| crystal | symmetry | case | method | remark | result | experiment |
|---|---|---|---|---|---|---|
| Sc4SeS5 | C2/m | - | DFT (r2SCAN) | - | κ_ph,a (300 K, r2SCAN BTE) 4.66 W/m-K; BTE-calculated b-direction phonon thermal conductivity κ_ph at 300 K in r2SCAN 8.29 W/m-K; r2SCAN BTE lattice thermal conductivity along c at 300 K 2.99 W/m-K; r2SCAN BTE mean free path Λ_50 at 50% thermal conductivity accumulation at 300 K 26.6 nm; average LTC at 300 K excluding isotope scattering, from r2SCAN Boltzmann transport calculations 5.27 W/m-K; relative weight of four-phonon processes in the scattering of heat-conducting phonons at 300 K (r2SCAN Boltzmann transport) 6.0 % | - |
| ZnNb₃Se₆ (zinc niobium selenide) | P6₃22, #182 | - | DFT (r2SCAN) | - | mean atomic volume 20.7 Å3/atom | - |
| Ba₃Pd₆Pb₅ intermetallic | Immm, #71 | - | DFT-PBEsol | - | formation energy -0.51 eV atom⁻¹ | - |
| Y2C2Te | C2/c | (31-1) surface | DFT (r2SCAN) | - | surface energy σ 0.59 J m-2 | - |
| Na₈SnO₆ (sodium tin oxide) | P6₃cm, #185 | - | DFT (r2SCAN) | - | density 2.94 g/cm³; energy relative to competing phases 27 meV atom⁻¹; cohesive energy per atom 3.48 eV atom⁻¹ | - |
| In₂Te₂S | Cc, #9 | - | r²SCAN+rVV10 | - | mean atomic volume 33.0 Å3/atom | - |
| SrZrO3 | Pnma | - | hybrid DFT (HSE06) | - | theoretical bandgap energy 5.34 eV | - |
| CaO (calcia) | P6₃/mmc, #194 | (112̄0) surface plane | r²SCAN+rVV10 | - | surface energy σ 1.00 J m-2 | CaO (Fm-3m): mean surface energy 1.31 J/m² (298 K, surface enthalpy) |
| Sc₂PdIn₈ intermetallic | P4/mmm, #123 | - | DFT (r2SCAN) | - | width of the hyperbolic energy window 0.00 eV; CIELAB chroma 3; lightness in CIE L*a*b* colour space 84; a* 1; yellowness (b*) 3; lowest plasma energy E_p over electric-field directions 3.49 eV | - |
| Sc₃SnN (scandium tin nitride) | Pm3̄m, #221 | (100) surface plane | DFT (r2SCAN) | - | surface energy σ 1.19 J m-2 | - |
| Ba₂Zn intermetallic | I4/mmm, #139 | (001) surface plane | r²SCAN+rVV10 | - | surface energy σ 0.33 J m-2 | - |
| Pb₄Sb₃ (lead antimonide) | R3̄m, #166 | - | rev-vdW-DF2 | - | mean atomic volume 33.0 Å3/atom | - |
| Sr3Nb2O8 | R-3m | - | r²SCAN+rVV10 | - | formation energy -3.18 eV atom⁻¹ | - |
| ordered HgTe₀.₈S₀.₂ | R3m, #160 | - | r²SCAN+rVV10 | - | width of the hyperbolic energy window 0.00 eV; CIELAB chroma 6; lightness in CIE L*a*b* colour space 68; a* -1; yellowness (b*) 6; flat-surface solar absorptance 65 % | - |
| CrRu₃ intermetallic | P6₃/mmc, #194 | (202̄1) surface plane | DFT (r2SCAN) | - | surface energy σ 2.79 J m-2 | - |
| Sc₅Cu₂In₄ intermetallic | Pbam, #55 | - | DFT (r2SCAN) | the magnetic order is undecided | net spin moment 0.02 Bohr magnetons per atom | - |
| ordered Mg₀.₅Hg₀.₅Te | I4̄2d, #122 | temperature: 300 | Boltzmann equation in r²SCAN | - | r²SCAN-calculated mean κ_ph at 300 K 0.791 W/m-K; lattice thermal conductivity along the least conductive direction at 300 K (BTE, r2SCAN) 0.79 W/m-K; κ_L,max/κ_L,min at 300 K (r2SCAN, BTE) 1.01; r2SCAN BTE mode-averaged phonon linewidth normalized by frequency at 300 K 4.45 %; coherence fraction κ_C/(κ_P + κ_C) at 300 K from r2SCAN BTE calculations 10.43 % | - |
| melilite-type Na₂LiBe₂F₇ | - | - | hybrid DFT (HSE06) | - | theoretical bandgap energy 9.53 eV | - |
| Sc₄HfN₄ (scandium hafnium nitride) | R3̄m, #166 | - | DFT (r2SCAN) | - | mean atomic volume 12.9 Å3/atom | - |
| Ti4N5 | I4/m | compare: mixture | RPBE | - | V_0 (RPBE) 10.49 Å3/atom; E_form (GGA-RPBE) -1.300 eV atom⁻¹ | - |
| In₂GeTe | I4̄2d, #122 | - | Boltzmann equation in r²SCAN+rVV10 | - | κ_L,max/κ_L,min at 300 K (r2SCAN, BTE) 1.15; lattice thermal conductivity along the least conductive direction at 300 K (BTE, r2SCAN) 4.90 W/m-K; mean relative phonon linewidth at 300 K (dispersion-corrected r2SCAN) 1.0 %; average κ_L at 300 K (BTE, r2SCAN) 5.39 W/m-K | - |
| Pd₄AuB (palladium gold boride) | C2/m, #12 | (312̄) surface plane | DFT (r2SCAN) | - | surface energy σ 1.41 J m-2 | - |
| Y₃Sc₂Ga₃O₁₂ (yttrium scandium gallium garnet) | Ia3̄d, #230 | (110) surface plane | DFT (r2SCAN) | - | surface energy σ 1.91 J m-2 | - |
| θ-aluminium oxide | C2/m, #12 | - | DD-RSH-CAM | - | theoretical lowest direct band-to-band transition energy minus band gap in DD-RSH-CAM 0.32 eV | - |
| LiRhAl₃ intermetallic | Cmcm, #63 | - | r²SCAN+rVV10 | - | shear modulus G 65 GPa; Young's modulus of elasticity 165 GPa | - |
| ordered Cd₀.₅Zn₀.₅Se₀.₅S₀.₅ | R3m, #160 | - | phonons at Γ and the response to a field (r²SCAN) | - | static permittivity entered in the AMSET transport calculation 9.9; effective polar-optical-phonon (POP) energy 32 meV | - |
| ordered CuIn₀.₅Ga₀.₅Te₂ | I4̄, #82 | - | r²SCAN+rVV10 | - | net spin moment 0.00 Bohr magnetons per atom | - |
| Sr3Zr2O7 | Cmcm | - | DFT (r2SCAN) | - | net spin moment 0.00 Bohr magnetons per atom | - |
| Ti₈N₇ (titanium nitride) | Fm3̄m, #225 | - | DFT (r2SCAN) | - | shear modulus G 153 GPa; Young's modulus of elasticity 385 GPa | - |
| CaMg₂Al₂N₄ (calcium magnesium aluminum nitride) | Cm, #8 | temperature: 300, grain: 20 | Boltzmann equation in PET-MAD, on a structure that the potential relaxed and DFT didn't | - | relative coherence contribution to the lattice thermal conductivity at 300 K (BTE, machine-learned potential) 2.41 %; Γ_4ph/Γ_total of heat-carrying modes (300 K, BTE, ML potential) 9.9 %; phonon mean free path at which the normalized cumulative κ_L reaches 0.5 (BTE with an MLFF, T = 300 K) 24.0 nm; phonon thermal conductivity along a at 300 K from the BTE with MLIP force constants 8.38 W/m-K; lattice thermal conductivity κ_b at 300 K from BTE calculations with an ML potential 16.50 W/m-K; lattice thermal conductivity along the c axis at 300 K (BTE, MLIP) 8.72 W/m-K | - |
| K₂As₂P | Fmmm, #69 | - | r²SCAN+rVV10 | - | shear modulus G 10 GPa; Young's modulus of elasticity 26 GPa | - |
| chalcopyrite BeSiAs₂ | - | - | DFT (r2SCAN) | - | density 4.09 g/cm³; energy relative to competing phases -116 meV atom⁻¹; cohesive energy per atom 3.84 eV atom⁻¹ | - |